First-principles data

Calculations on the orthorhombic MoTa (100) surface (Cmmm, No. 65) (9.6 Å slab) with SevenNet-0 (machine-learned potential) yield a surface energy per unit area of 2.78 J/m^2. Calculations on the monoclinic Al2Sc3N5 (110) surface (C2/m, No. 12) (11.6 Å slab) with SevenNet-0+D3(BJ) (machine-learned potential) yield a surface energy per unit area of 2.82 J/m^2. Calculations on the tetragonal tungsten disilicide (101) surface (12.0 Å slab) with AM05 (remark: doubtful: it includes the strain energy of another functional's geometry) yield a surface energy per unit area of 2.54 J/m^2. With PET-OMat-S (machine-learned potential), we obtain for the (110) surface of NbMn2Al (Fm-3m) (8.5 Å film) a surface energy per unit area of 2.08 J/m^2. Calculations on the delafossite CoPdO2 (11-20) surface (7.2 Å slab) with DFT (PBE) yield a surface energy per unit area of 1.47 J/m^2. Calculations on the cubic GaRuZrMg (110) surface (F-43m, No. 216) (6.8 Å slab) with DFT (PBEsol) yield a surface energy per unit area of 1.61 J/m^2. Calculations on the orthorhombic ZrHfSi2 (010) surface (Pmc2_1, No. 26) (5.3 Å slab) with PET-MAD-S 1.6 (machine-learned potential) yield a surface energy per unit area of 2.30 J/m^2. Calculations on the (11-20) surface of CuPt-ordered In2PAs (R3m) (6.3 Å film) with PET-OMat-S (machine-learned potential) yield a surface energy per unit area of 0.53 J/m^2. With EAM (force field), we obtain for the (100) surface of TaMo2 (Fmmm) (6.3 Å film) a surface energy per unit area of 2.47 J/m^2. With PET-MAD-S 1.6 (machine-learned potential), we obtain for the monoclinic TiHf4C5 (100) surface (C2/m, No. 12) (4.6 Å slab) a surface energy per unit area of 4.36 J/m^2. With PET-MAD-S 1.6 (machine-learned potential), we obtain for the trigonal CuAl2 (0001) surface (P-3m1, No. 164) (12.4 Å slab) a surface energy per unit area of 1.02 J/m^2. Calculations on the orthorhombic In2Sc2YN5 (010) surface (Immm, No. 71) (9.3 Å slab) with DFT (PBE) (remark: doubtful: it includes the strain energy of another functional's geometry) yield a surface energy per unit area of 0.80 J/m^2. With PET-OMat-S (machine-learned potential), we obtain for the orthorhombic TiHfSi4 (110) surface (F222, No. 22) (6.3 Å slab) a surface energy per unit area of 1.95 J/m^2. With DFT (LDA), we obtain for the rhombohedral zinc silicon nitride (11-20) surface (R3m, No. 160) (6.1 Å slab) a surface energy per unit area of 1.49 J/m^2. Calculations on the monoclinic Ga5As3Sb2 (010) surface (Cm, No. 8) (4.2 Å slab) with DFT (PBE) yield a surface energy per unit area of 0.39 J/m^2. With DFT (PBE), we obtain for the trigonal Nb2TaC3 (10-10) surface (P-3m1, No. 164) (5.4 Å slab) (remark: doubtful: it includes the strain energy of another functional's geometry) a surface energy per unit area of 3.20 J/m^2.